Computed values

Within r²SCAN+U+rVV10, triclinic VBr3 (P-1, No. 2) (at T = 600 K) is found to have a median free path ℓ of the phonons that carry heat of 7.8 nm, a median vg (heat carriers) of 1.7 km/s and a median phonon lifetime (heat-carrying modes) of 4.1 ps.
Within r²SCAN+U and HSE06, Y2FeSbO7 (Imma) is found to have a strongest IR peak position of 394 cm^-1, an infrared intensity IIR of the strongest IR-active phonon of 1580 km/mol, a summed IR intensity ΣI_IR of 9782 km/mol and a maximum polar-mode LO frequency ωLO of 778 cm^-1.
Within r²SCAN, orthorhombic SrAl4S7 (Pmn21, No. 31) (remark: signs depend on the cell's orientation) is found to have a piezoelectric matrix element e15 (stress-charge form) of 0.72 C m⁻², a piezoelectric matrix element e24 (stress-charge form) of 0.19 C m⁻², a piezoelectric matrix element e31 (stress-charge form) of 0.40 C m⁻², a piezoelectric matrix element e32 (stress-charge form) of 0.36 C m⁻² and a piezoelectric matrix element e33 (stress-charge form) of 0.80 C m⁻².
Within r²SCAN+rVV10, monoclinic Cu(OH)F (P21/c, No. 14) is found to have a Cu RMS displacement per axis at 298 K of 0.092 angstrom, an O RMS displacement per axis at 298 K of 0.094 angstrom, a H RMS displacement per axis at 298 K of 0.145 angstrom and a F RMS displacement per axis at 298 K of 0.113 angstrom.
Within r²SCAN, monoclinic CuNbTe2 (P21/m, No. 11) is found to have a phonon cutoff frequency of 253 cm^-1, an average phonon frequency of 141 cm^-1, a Debye temperature from the mean phonon frequency of 270 K, a maximum phonon gap of 13 cm^-1, a zero-point energy of 26.2 meV atom⁻¹ and a cV(298 K) of 0.232 kJ/(kg K).
monoclinic BaSe2 (C2/c, No. 15) was studied in r²SCAN+rVV10, where its Ba RMS displacement per axis at 298 K equals 0.125 angstrom and its Se RMS displacement per axis at 298 K equals 0.135 angstrom.
Within r²SCAN+U and HSE06, ε-Fe2O3 is found to have a k²_max (thickness-shear mode) of 2.1 %, a maximum effective transverse piezoelectric coefficient e31,f of 0.66 C m⁻² and a (e31,f²/ε)_max of 2.7 GPa.
N-type carriers in rhombohedral Ba4PtO6 (R-3c, No. 167) was studied in r²SCAN+SOC, where its Seebeck coefficient at 900 K and a carrier concentration of 1e+18 cm⁻³ equals -789 μV K⁻¹, its Seebeck coefficient at 900 K and a carrier concentration of 1e+19 cm⁻³ equals -591 μV K⁻¹, its Seebeck coefficient at 900 K and a carrier concentration of 1e+20 cm⁻³ equals -392 μV K⁻¹ and its Seebeck coefficient at 900 K and a carrier concentration of 1e+21 cm⁻³ equals -190 μV K⁻¹.
Within r²SCAN+SOC, n-type carriers in orthorhombic NbO2I (Pnma, No. 62) (remark: The undoped crystal's own electrons and holes change the coefficient by 10 μV/K or more up to 10¹⁸ per cm³ at 900 K, and the second set's often at heavier doping and lower temperature too. Those values hang on the gap, and on giving electrons and holes the same relaxation time. r2SCAN usually makes a gap too narrow. HSE06 gives these bands a gap of 1.67 eV) is found to have a Seebeck coefficient at 600 K and a carrier concentration of 1e+18 cm⁻³ of -633 μV K⁻¹, a Seebeck coefficient at 600 K and a carrier concentration of 1e+19 cm⁻³ of -436 μV K⁻¹, a Seebeck coefficient at 600 K and a carrier concentration of 1e+20 cm⁻³ of -252 μV K⁻¹ and a Seebeck coefficient at 600 K and a carrier concentration of 1e+21 cm⁻³ of -131 μV K⁻¹.
Cl 2p in orthorhombic PbICl (Pnma, No. 62) (reference: BiOCl, in space group 129) was studied in r²SCAN, where its core-level-to-VBM binding energy difference equals 196.09 eV, its ΔBE equals 0.59 eV, its initial-state shift equals 0.78 eV and its final-state contribution to the CLS equals -0.19 eV.
hexagonal HfS2 (P63/mmc, No. 194) was studied in HSE06+SOC, where its intrinsic thermopower at 900 K equals -150 μV K⁻¹.
Within r²SCAN+U and HSE06, Sr2Fe2O5 (Ima2) (remark: signs depend on the cell's orientation) is found to have a piezoelectric matrix element e15 (stress-charge form) of -0.48 C m⁻², a piezoelectric matrix element e24 (stress-charge form) of -0.06 C m⁻², a piezoelectric matrix element e31 (stress-charge form) of -0.61 C m⁻², a piezoelectric matrix element e32 (stress-charge form) of -0.15 C m⁻² and a piezoelectric matrix element e33 (stress-charge form) of 0.30 C m⁻².
N-type carriers in cubic Cs2NiF6 (Fm-3m, No. 225) was studied in HSE06+SOC (remark: The electrons are so heavy that they may hop rather than move in bands, which the calculation assumes), where its Seebeck coefficient at 600 K and a carrier concentration of 1e+18 cm⁻³ equals -814 μV K⁻¹, its Seebeck coefficient at 600 K and a carrier concentration of 1e+19 cm⁻³ equals -616 μV K⁻¹, its Seebeck coefficient at 600 K and a carrier concentration of 1e+20 cm⁻³ equals -417 μV K⁻¹ and its Seebeck coefficient at 600 K and a carrier concentration of 1e+21 cm⁻³ equals -217 μV K⁻¹.
Within r²SCAN, tetragonal ZrFe4Al8 (I4/mmm, No. 139) is found to have a phonon free energy Fph(50 K) of 48 meV atom⁻¹, a phonon free energy Fph(100 K) of 47 meV atom⁻¹, a phonon free energy Fph(200 K) of 37 meV atom⁻¹, a phonon free energy Fph(298 K) of 18 meV atom⁻¹, a phonon free energy Fph(600 K) of -81 meV atom⁻¹ and a phonon free energy Fph(1000 K) of -270 meV atom⁻¹.
Within r²SCAN+rVV10, tetragonal GaAs (P42/mnm, No. 136) (at T = 600 K) is found to have a frequency below which phonons contribute 50% of κL in 100 nm grains of 71 cm^-1 and a frequency below which phonons contribute 90% of κL in 100 nm grains of 151 cm^-1.
orthorhombic TiGeO4 (Cmmm, No. 65) (at T = 300 K) was studied in r²SCAN, where its frequency below which phonons contribute 50% of κL in 100 nm grains equals 179 cm^-1 and its frequency below which phonons contribute 90% of κL in 100 nm grains equals 370 cm^-1.
Within r²SCAN, alpha″-Fe8N (remark: without LO-TO splitting) is found to have an ω_max(Γ) of 699 cm^-1.
Within r²SCAN, SrSiO3 (Pm-3m) (at 600 K) is found to have a third- to second-order force ratio F3/F2 in percent at classical thermal displacements of 15, a 100 × τ_4ph⁻¹/τ_total⁻¹ for heat-carrying modes of 10 and a coherence contribution to lattice thermal conductivity in percent of 10.
Within r²SCAN, Mg7Si2O8(OH)6 (P63) (at 300 K) is found to have a κL along a of 4.2 W/(m·K), a lattice contribution to the b-axis thermal conductivity of 4.2 W/(m·K) and a κL,c of 5.2 W/(m·K).
Within r²SCAN, CaGaGe (P63/mmc) is found to have a highest phonon energy ħω_max of 31 meV.
Holes in Au3AsS3 (R3c) was studied in HSE06+SOC, where its Seebeck coefficient at 900 K and a carrier concentration of 1e+18 cm⁻³ equals 741 μV K⁻¹, its Seebeck coefficient at 900 K and a carrier concentration of 1e+19 cm⁻³ equals 543 μV K⁻¹, its Seebeck coefficient at 900 K and a carrier concentration of 1e+20 cm⁻³ equals 348 μV K⁻¹ and its Seebeck coefficient at 900 K and a carrier concentration of 1e+21 cm⁻³ equals 177 μV K⁻¹.
Within r²SCAN, tetragonal MgZrPt2Sb2 (I-42d, No. 122) is found to have an elastic constant C11 of 186 GPa, an elastic constant C12 of 92.6 GPa, an elastic constant C13 of 90.0 GPa, an elastic constant C33 of 185 GPa, an elastic constant C44 of 66.1 GPa and an elastic constant C66 of 61.1 GPa.
Sr6TiO8 (Fm-3m) was studied in r²SCAN, where its average Sr vibrational frequency ωav equals 146 cm^-1, its average Ti vibrational frequency ωav equals 276 cm^-1 and its average O vibrational frequency ωav equals 348 cm^-1.
calcite-type MnCO3 was studied in r²SCAN+U, where its rms vibrational amplitude of manganese in the c direction at 298 K equals 0.086 angstrom, its Mn RMS displacement ⊥ c at 298 K equals 0.081 angstrom, its rms vibrational amplitude of carbon in the c direction at 298 K equals 0.083 angstrom, its C RMS displacement ⊥ c at 298 K equals 0.075 angstrom, its rms vibrational amplitude of oxygen in the c direction at 298 K equals 0.107 angstrom and its O RMS displacement ⊥ c at 298 K equals 0.085 angstrom.
Mg5Si2O8F2 (P21/c) was studied in r²SCAN, where its static k value equals 6.6.
rhombohedral Na3Ag3W2O6F6 (R-3, No. 148) was studied in r²SCAN, where its average self-force constant of Na equals 47 N/m, its average self-force constant of Ag equals 55 N/m, its average self-force constant of W equals 856 N/m, its average self-force constant of O equals 253 N/m and its average self-force constant of F equals 112 N/m.
Within r²SCAN, GeV4Se4S4 (F-43m) is found to have an average self-force constant of Ge of 192 N/m, an average self-force constant of V of 182 N/m, an average self-force constant of Se of 128 N/m and an average self-force constant of S of 154 N/m.
Within r²SCAN+rVV10, orthorhombic CsGaBr4 (Pnma, No. 62) (remark: has imaginary modes; without LO-TO splitting) is found to have an ω_max(Γ) of 295 cm^-1.
Within r²SCAN+U, SrCr(PO4)2 (C2/m) is found to have an E above hull of 11 meV atom⁻¹ and a crystal density of 3.68 g/cm3.
Within HSE06+SOC, holes in LaBS3 (Pna21) is found to have a Seebeck coefficient at room temperature and a carrier concentration of 1e+18 cm⁻³ of 724 μV K⁻¹, a Seebeck coefficient at room temperature and a carrier concentration of 1e+19 cm⁻³ of 526 μV K⁻¹, a Seebeck coefficient at room temperature and a carrier concentration of 1e+20 cm⁻³ of 330 μV K⁻¹ and a Seebeck coefficient at room temperature and a carrier concentration of 1e+21 cm⁻³ of 144 μV K⁻¹.
Within r²SCAN, Mo3B2 (P4/mbm) is found to have a phonon cutoff frequency of 625 cm^-1, an average phonon frequency of 330 cm^-1, a Debye temperature from the mean phonon frequency of 633 K, a maximum phonon gap of 187 cm^-1, a zero-point energy of 61.4 meV atom⁻¹ and a cV(298 K) of 0.320 kJ/(kg K).
monoclinic Zn2P2S7 (C2, No. 5) (at T = 300 K) was studied in r²SCAN, where its lattice contribution to the thermal conductivity equals 4.9 W/(m·K), its isotope-pure lattice thermal conductivity (LTC) equals 5.0 W/(m·K), its lattice thermal conductivity including grain-boundary scattering (100 nm grains) equals 2.5 W/(m·K), its phonon thermal diffusivity equals 3.0 mm²/s, its ρc_v equals 1.63 MJ/(m³ K) and its mode-heat-capacity-weighted average anharmonic linewidth as a percentage of frequency equals 1.9.